YZr₂N₃(101̄) (space group C2/m)
functional: DFT-r2SCAN
remark: on (10−1), C next to Zr, H to N
adsorption energy ΔE_ads of CH₄ dissociated into neighboring fragments, calculated with r2SCAN: 0.62 eV

AgAl₃As₂Te₂(114) (space group P4̄m2)
functional: DFT-r2SCAN
remark: on (114), C next to Al, H to As
adsorption energy ΔE_ads of CH₄ dissociated into neighboring fragments, calculated with r2SCAN: 0.47 eV

C54 titanium disilicide(111) (space group Fddd)
functional: DFT-r2SCAN
remark: on (111), C next to Si, H to Si and Ti
adsorption energy ΔE_ads of CH₄ dissociated into neighboring fragments, calculated with r2SCAN: 0.21 eV

LaScCu₄(101̄2) (space group P6/mmm)
functional: DFT-r2SCAN
remark: on (10−12), next to Cu and Sc
adsorption energy ΔE_ads of CH₄ dissociated into neighboring fragments, calculated with r2SCAN: -0.29 eV

BaIr₂Si₂(011) (space group P2₁/c)
functional: DFT-r2SCAN
remark: on (011), C next to Ba and Ir, H to Ir
adsorption energy ΔE_ads of CH₄ dissociated into neighboring fragments, calculated with r2SCAN: -0.22 eV

SrZr3N4 (space group I4/mmm), (100) surface
functional: DFT-r2SCAN
remark: on (100), C next to Zr, H to N
adsorption energy ΔE_ads of CH₄ dissociated into neighboring fragments, calculated with r2SCAN: 0.19 eV

YMn₂GeC(112) (space group Cmcm)
functional: DFT-r2SCAN
remark: on (112), C next to Mn and Y, H to Ge, Mn and Y
adsorption energy ΔE_ads of CH₄ dissociated into neighboring fragments, calculated with r2SCAN: 0.40 eV

Cr₃MnAl₂(001) (space group P4mm)
functional: DFT-r2SCAN
remark: on the Cr side of (001), next to Cr
adsorption energy ΔE_ads of CH₄ dissociated into neighboring fragments, calculated with r2SCAN: 0.26 eV

YAg₂Zn₃(0001) (space group P6/mmm)
functional: DFT-r2SCAN
remark: on the YAg2 side of (0001), next to Ag and Y
adsorption energy ΔE_ads of CH₄ dissociated into neighboring fragments, calculated with r2SCAN: 0.48 eV

YbAgAl₂(0001) (space group R3̄m)
functional: DFT-r2SCAN
remark: on the YbAg2 side of (0001), nearest to Ag
adsorption energy ΔE_ads of CH₄ dissociated into neighboring fragments, calculated with r2SCAN: 0.57 eV

MgNi3Rh3P4 (space group P-6m2), (20-21) surface
functional: DFT-r2SCAN
remark: on the NiP side of (20−21), next to Ni and Rh
adsorption energy ΔE_ads of CH₄ dissociated into neighboring fragments, calculated with r2SCAN: -0.20 eV

hexagonal rhenium diboride(101̄0)
functional: DFT-r2SCAN
remark: on (10−10), nearest to B
adsorption energy ΔE_ads of CH₄ dissociated into neighboring fragments, calculated with r2SCAN: -0.92 eV

HfMn₂Ga₅(114) (space group I4/mmm)
functional: DFT-r2SCAN
remark: on (114), C next to Mn, H to Ga and Mn
adsorption energy ΔE_ads of CH₄ dissociated into neighboring fragments, calculated with r2SCAN: 0.51 eV

In₂GeSe(110) (space group I4̄2d)
functional: DFT-r2SCAN
remark: on (110), C next to In, H to Se
adsorption energy ΔE_ads of CH₄ dissociated into neighboring fragments, calculated with r2SCAN: 1.50 eV